| Formula | System | Method | Remark | Result |
|---|---|---|---|---|
| atomic O adsorbed on Mo(110) precovered with 1.1 PhEt per nm² | 1.75 nm² cell, PhEt: ethylbenzene | rev-vdW-DF2 | this method missed its lab check on clean surfaces | E_f (vs. H2O(g), H2(g)) -1.85 eV |
| CH2CH2OH adsorbed on Rh(111) already carrying 9.9 CO adsorbates per square nanometre | 1.01 nm² cell | RPBE//rev-vdW-DF2 | the same calculation in rev-vdW-DF2 missed its lab check on clean surfaces | formation energy E_f with respect to gaseous CH4, H2O and H2 3.93 eV; ΔΔE_ads vs. clean surface (positive = weaker binding) 1.30 eV |
| NH2 adsorbed on Ru(0001) precovered with 2.9 tmm per nm² | 1.02 nm² cell, tmm: trimethylenemethane | RPBE//rev-vdW-DF2 | the same calculation in rev-vdW-DF2 missed its lab check on clean surfaces | E_f (vs. NH3(g), H2(g)) 0.61 eV; ΔΔE_ads vs. clean surface (positive = weaker binding) 0.79 eV |
| O vacancy near the interface of SiO2 on Si3N4 | 0.2 Å into the amorphous Si3N4 from interface 1, at a site bonded to 2 Si, Fermi level at the VBM of amorphous Si3N4, against O2 molecules | HISS | one site in one model; the carrier is trapped on other atoms nearby; not checked against measurements | E^f (q = -1) 9.48 eV |
| an O vacancy near the interface of amorphous Al2O3 on amorphous InGaZn4O7 | 3.0 Å into the amorphous Al2O3 from interface 1, at a site bonded to 3 Al, Fermi level at the VBM of amorphous InGaZn4O7, against O2 molecules | hybrid DFT (HSE06) | one site in one model; not checked against measurements | E^f (q = 0) 6.70 eV |
| CH3CH2CH2CH2 on Ru/Si-terminated RuSi(110) (CsCl prototype) | - | r2SCAN+rVV10//rev-vdW-DF2 | the same calculation in rev-vdW-DF2 missed its lab check | E_f (vs. CH4(g), H2(g)) 2.50 eV |
| CH3C(C)O adsorbed on Al-terminated RuAl(100) | - | rev-vdW-DF2 | this method missed its lab check | formation energy E_f with respect to gaseous CH4, H2O and H2 2.34 eV |
| NH adsorbed on C54-TiSi2(111) with Si termination | - | RPBE//rev-vdW-DF2 | the same calculation in rev-vdW-DF2 missed its lab check | E_f (vs. NH3(g), H2(g)) 0.02 eV |